Computed values

Compound; Space group; Theory; E_f [eV atom⁻¹]
SrMgCu; #189; r2SCAN meta-GGA; -0.03
Ti3MoRu; #63; r2SCAN meta-GGA; -0.35
Ba9Nb2O(CN2)N8; #2; r2SCAN meta-GGA; -1.24
URuSb; #189; r2SCAN meta-GGA; -0.51
LaMgAu2Zn; I-4m2; r2SCAN meta-GGA; -0.68
BaCoRuGe2; I-4m2; r2SCAN meta-GGA; -0.41
In4Br7; #15; r²SCAN+rVV10; -0.86
LaAgAl2Si; #44; r2SCAN meta-GGA; -0.46
Cu7Ag; C2/m; r2SCAN meta-GGA; 0.06
Ca2NiRh3; #166; r2SCAN meta-GGA; -0.40
Ba2TiSe4; #62; r²SCAN+rVV10; -1.96
TlTiO(PO4); Pnna; r2SCAN meta-GGA; -2.56
NbNi2B4; #71; r2SCAN meta-GGA; -0.46
Ba2Pd6InAs; R-3m; r2SCAN meta-GGA; -0.67
MnCoZn; #156; r2SCAN meta-GGA; -0.04
Sc2Pd9Sb; #123; r2SCAN meta-GGA; -0.72